At the phonons at Γ and the response to a field (r²SCAN+rVV10) level, trigonal BaBi2O6 (space group P-31m) shows a static dielectric constant εs (AMSET input) of 11.3 and an effective polar optical phonon energy of 40 meV. According to phonons at Γ and the response to a field (r²SCAN), orthorhombic Sr3P4 (space group Fdd2) (temperature: 900, bands: hse06, carriers: holes, doping: 19) has a static dielectric constant εs (AMSET input) of 14.6 and an effective polar optical phonon energy of 26 meV. According to phonons at Γ and the response to a field (r²SCAN+rVV10), chalcopyrite BeSiAs2 (space group I-42d) has a static dielectric constant εs (AMSET input) of 10.6 and an effective polar optical phonon energy of 52 meV. At the phonons at Γ and the response to a field (r²SCAN+rVV10) level, trigonal Te (space group P3121) shows a static dielectric constant εs (AMSET input) of 43.4 and an effective polar optical phonon energy of 13 meV. At the phonons at Γ and the response to a field (r²SCAN+rVV10) level, tetragonal Cu2AlBSe4 (space group I-4) shows a static dielectric constant εs (AMSET input) of 9.4 and an effective polar optical phonon energy of 43 meV. According to phonons at Γ and the response to a field (r²SCAN+rVV10), AgMg2AlSe4 (space group I-42m) has a static dielectric constant εs (AMSET input) of 7.3 and an effective polar optical phonon energy of 38 meV. According to phonons at Γ and the response to a field (r²SCAN), tetragonal Al2SiSe (space group I-42d) has a static dielectric constant εs (AMSET input) of 11.7 and an effective polar optical phonon energy of 40 meV. According to phonons at Γ and the response to a field (r²SCAN), LaAg3S3 (space group R-3) has a static dielectric constant εs (AMSET input) of 15.0 and an effective polar optical phonon energy of 31 meV. According to phonons at Γ and the response to a field (r²SCAN+rVV10), orthorhombic MgCd2Te3 (space group Imm2) (temperature: 600, bands: hse06, carriers: electrons, doping: 19) has a static dielectric constant εs (AMSET input) of 9.2 and an effective polar optical phonon energy of 22 meV. At the phonons at Γ and the response to a field (r²SCAN) level, monoclinic BaIn2As2 (space group P2/m) (temperature: 300, bands: hse06, carriers: electrons, doping: 18) shows a static dielectric constant εs (AMSET input) of 19.7 and an effective polar optical phonon energy of 19 meV. At the phonons at Γ and the response to a field (r²SCAN) level, Bi2In4Se9 (space group P-3c1) shows a static dielectric constant εs (AMSET input) of 31.2 and an effective polar optical phonon energy of 22 meV. According to phonons at Γ and the response to a field (r²SCAN), orthorhombic RbMoSbO6 (space group Ima2) has a static dielectric constant εs (AMSET input) of 18.1 and an effective polar optical phonon energy of 51 meV.